Calculated properties

WZrN<sub>2</sub> (P-3m1) by PBEsol => lowest optical phonon at the zone centre (negative if imaginary) 161.4 cm⁻¹
Zn<sub>4</sub>S<sub>2</sub>SeTe (P3m1) by MACE-MPA-0 (machine-learned potential) => lowest optical phonon at the zone centre (negative if imaginary) 36.63 cm⁻¹
Fe<sub>2</sub>LaCeGe<sub>2</sub> (P4mm) by PET-OMat-S (machine-learned potential) => lowest optical phonon at the zone centre (negative if imaginary) 82.82 cm⁻¹
SiGe (I-4m2) by GFN1-xTB (tight binding) => lowest optical phonon at the zone centre (negative if imaginary) 72.24 cm⁻¹
ZnZr<sub>3</sub> (Pmm2) by PBE => lowest optical phonon at the zone centre (negative if imaginary) 26.94 cm⁻¹
InN (F-43m), -1.6% biaxial strain in the (001) plane by PBE => lowest optical phonon at the zone centre (negative if imaginary) 438.1 cm⁻¹
LiAuPbAl (F-43m) by PET-OMat-S (machine-learned potential) => lowest optical phonon at the zone centre (negative if imaginary) 46.60 cm⁻¹
1T-nickel ditelluride (P-3m1) by LDA => lowest optical phonon at the zone centre (negative if imaginary) 87.92 cm⁻¹
AlIn<sub>2</sub>Sb<sub>3</sub> (I-4m2), under biaxial strain of +1% in the (001) plane, other dimensions fixed by r²SCAN => lowest optical phonon at the zone centre (negative if imaginary) 43.16 cm⁻¹
PbSrTi2O6 (P4mm) by PBE => lowest optical phonon at the zone centre (negative if imaginary) -48.84 cm⁻¹
AlBNAs (P-6m2) by PET-OMAD-S+D3(BJ) (machine-learned potential) => lowest optical phonon at the zone centre (negative if imaginary) -131.6 cm⁻¹
CoPtFe (P3m1) by EAM (force field) => lowest optical phonon at the zone centre (negative if imaginary) 75.56 cm⁻¹
ordered CuI<sub>0.25</sub>Cl<sub>0.75</sub> (P-43m), -3% equibiaxial strain in (111) by MACE-MPA-0 (machine-learned potential) => lowest optical phonon at the zone centre (negative if imaginary) 37.50 cm⁻¹
boron monoarsenide (Fmm2) by LDA => lowest optical phonon at the zone centre (negative if imaginary) 175.2 cm⁻¹
InBPAs (Pmm2) by PBE => lowest optical phonon at the zone centre (negative if imaginary) 67.88 cm⁻¹
W<sub>3</sub>NbTa<sub>4</sub>C<sub>4</sub> (Pm) by MACE-MPA-0 (machine-learned potential) => lowest optical phonon at the zone centre (negative if imaginary) 76.36 cm⁻¹
ordered Hg<sub>0.5</sub>Zn<sub>0.5</sub>S (P3m1), ε_[11-20] = +3%, uniaxial by PBEsol => lowest optical phonon at the zone centre (negative if imaginary) 37.14 cm⁻¹
ordered Hf<sub>0.25</sub>Zr<sub>0.75</sub>N (C2/m) by SevenNet-0 (machine-learned potential) => lowest optical phonon at the zone centre (negative if imaginary) 105.3 cm⁻¹
WC-type tantalum(IV) carbide by PBEsol => lowest optical phonon at the zone centre (negative if imaginary) 507.6 cm⁻¹
Pt2Sb3 (P63/mmc) by PET-OMAD-S (machine-learned potential) => lowest optical phonon at the zone centre (negative if imaginary) 24.84 cm⁻¹
Zn<sub>3</sub>MgS<sub>3</sub>Te (P3m1), ε_[11-20] = +3%, uniaxial by PBEsol => lowest optical phonon at the zone centre (negative if imaginary) 41.27 cm⁻¹
trigonal tellurium (P3<sub>1</sub>21), +1.5% equibiaxial strain in (10-10) by PBE => lowest optical phonon at the zone centre (negative if imaginary) 77.71 cm⁻¹
tetragonal barium metatitanate (P4mm) by PBEsol => lowest optical phonon at the zone centre (negative if imaginary) -117.2 cm⁻¹, mean electronic relative permittivity 6.202, long-wavelength refractive index (mean over directions) 2.490, birefringence (extraordinary less ordinary index) -0.158 [lab value: electronic permittivity = 5.8 (square of refractive index), refractive index = 2.4 (average index), size of the birefringence = 0.07 (single crystal)]
NaCuS (P4/nmm), +1% biaxial strain in the (001) plane by PBEsol => lowest optical phonon at the zone centre (negative if imaginary) 84.45 cm⁻¹